{"formula": "27R-SiC", "sg": "R3m", "case": "+4.5% uniaxial strain along [0001], other dimensions held", "xc": "GGA-PBEsol", "⟨dNN⟩ [Å]": 1.900, "minimum first-shell distance around C [Å]": 1.899, "maximum distance from C to its first-shell neighbors [Å]": 1.964}
{"formula": "Sn4SSeTe6", "sg": "Pm, monoclinic", "case": "lattice fixed to that of Mo4SSeTe6", "xc": "rev-vdW-DF2", "⟨dNN⟩ [Å]": 2.797, "⟨dNN⟩ (Sn site, 6-fold coordination) [Å]": 2.991}
{"formula": "Pd3P2S8", "sg": "P-3m1", "case": "-1.5% biaxial strain in the (0001) plane, other dimensions held", "xc": "PBE+D3(BJ)", "⟨dNN⟩ [Å]": 2.110, "minimum first-shell distance around P [Å]": 1.914, "maximum distance from P to its first-shell neighbors [Å]": 2.122}
{"formula": "Zn6MgSe7", "sg": "R3m, rhombohedral", "case": "+1.6% biaxial (0001) strain at constant perpendicular cell length", "xc": "GGA-PBE", "⟨dNN⟩ [Å]": 2.506, "minimum first-shell distance around Se [Å]": 2.496, "maximum distance from Se to its first-shell neighbors [Å]": 2.618}
{"formula": "MgCdSe2", "sg": "P3m1", "case": "on the lattice of MgCdS2", "xc": "GGA-PBEsol", "⟨dNN⟩ [Å]": 2.470, "⟨dNN⟩ (Se site, 4-fold coordination) [Å]": 2.488}
{"formula": "Ta2NbSi6", "sg": "C222, orthorhombic", "case": "lattice fixed to that of NbV2Si6", "xc": "GGA-PBE", "⟨dNN⟩ [Å]": 2.516, "⟨dNN⟩ (Ta site, 10-fold coordination) [Å]": 2.636}
{"formula": "dimagnesium silicate", "sg": "P-3m1, trigonal", "case": "ε = +2% along [0001], all other strain components zero", "xc": "GGA-PBEsol", "⟨dNN⟩ [Å]": 1.785, "minimum first-shell distance around Si [Å]": 1.635, "maximum distance from Si to its first-shell neighbors [Å]": 1.667}
{"formula": "FeCo2Ni", "sg": "Pmm2", "case": "on the lattice of FeCo2Pd", "xc": "GGA-PBEsol", "⟨dNN⟩ [Å]": 2.528, "⟨dNN⟩ (Ni site, 12-fold coordination) [Å]": 2.556}
{"formula": "CuMnO2", "sg": "C2/m", "case": "+1.5% uniaxial strain along [010], other dimensions held", "xc": "GGA-PBEsol", "⟨dNN⟩ [Å]": 1.853, "minimum first-shell distance around O [Å]": 1.824, "maximum distance from O to its first-shell neighbors [Å]": 1.941}
{"formula": "Sn2PbBaF8", "case": "ultrathin sheet, +3% in-plane biaxial strain", "xc": "GGA-PBE", "⟨dNN⟩ [Å]": 2.262, "thickness excluding van der Waals radii [Å]": 6.432, "minimum first-shell distance around Sn [Å]": 2.050, "maximum distance from Sn to its first-shell neighbors [Å]": 2.332}
{"formula": "GeBiSbSe4", "case": "ultrathin sheet", "xc": "GGA-PBE", "⟨dNN⟩ [Å]": 2.725, "thickness excluding van der Waals radii [Å]": 10.35, "a [Å]": 4.087, "unit cell dimension b [Å]": 7.178, "mean radius of the first coordination shell around the selenium site [Å]": 2.940}
{"formula": "GeSi7", "sg": "P-43m, cubic", "case": "ε = +2% along [111], all other strain components zero", "xc": "GGA-PBE", "⟨dNN⟩ [Å]": 2.387, "minimum first-shell distance around Ge [Å]": 2.420, "maximum distance from Ge to its first-shell neighbors [Å]": 2.441}